Computed values

Crystal	Space group	Theory	Remark	Result
rhombohedral As1 Ba2 Ge1 Pd6	No. 166	SevenNet-0 (machine-learned potential)	-	shear modulus (Hill average) 25.98 GPa; Young's modulus (Hill average) 70.62 GPa; elastic constant C11 119.5 GPa; elastic constant C12 60.35 GPa; elastic constant C13 69.98 GPa; elastic constant C33 111.4 GPa
triclinic Li1 Mg1 Rh2 Zn2	No. 1	PET-MAD-S 1.6 (machine-learned potential)	-	shear modulus (Hill average) 45.21 GPa; Young's modulus (Hill average) 118.9 GPa; highest zone-centre vibration of the computed cell 418.5 cm⁻¹; energy of mixing from MgRhZn and LiRhZn in the Amm2 structure 5.802 meV/atom; Poisson's ratio (Hill average) 0.315; longitudinal speed of sound in a polycrystal 4.767 km/s
CoCuAl2	Cmme	EAM (force field)	doubtful: it relaxed to a cell whose proportions differ from the given one's by over 8%	shear modulus (Hill average) 34.83 GPa; Young's modulus (Hill average) 92.90 GPa; Poisson's ratio (Hill average) 0.334; longitudinal speed of sound in a polycrystal 5.196 km/s; transverse speed of sound in a polycrystal 2.597 km/s; elastic Debye temperature 358.3 K
monoclinic F8 Si1 Sr2	No. 12	PET-MAD-S 1.6 (machine-learned potential)	-	shear modulus (Hill average) 25.03 GPa; Young's modulus (Hill average) 66.63 GPa; Poisson's ratio (Hill average) 0.331; longitudinal speed of sound in a polycrystal 5.109 km/s; transverse speed of sound in a polycrystal 2.568 km/s; elastic Debye temperature 354.6 K